DFT results

According to LAK, monoclinic SnZrHf₂O₈ (Pm) has a hole effective mass (harmonic mean over directions) of 1.520 m0. According to r2SCAN, Y4MgZnS8 (F-43m) has a hole effective mass (harmonic mean over directions) of 0.611 m0. According to PBE, Sn2PbCdZnSe5 (Cm) (remark: doubtful: the gap is so narrow that the bands may be inverted) has a hole effective mass (harmonic mean over directions) of 0.329 m0. According to AM05, NaLiI6O16 (P-4) (remark: doubtful) has a hole effective mass (harmonic mean over directions) of 3.572 m0. At the LDA level, HfSSe (C2/m) shows a hole effective mass (harmonic mean over directions) of 0.242 m0. At the LDA level, a 2D slab of monoclinic GeP (C2/m) (1-layer slab) shows a hole effective mass (harmonic mean over directions) of 1.514 m0. According to PBE+U, orthorhombic VTaMgO₆ (Amm2) (remark: doubtful) has a hole effective mass (harmonic mean over directions) of 3.334 m0. At the rev-vdW-DF2 level, a 2D slab of monoclinic BiSb₅Te₉ (Cm) (1-layer slab) shows a hole effective mass (harmonic mean over directions) of 0.508 m0.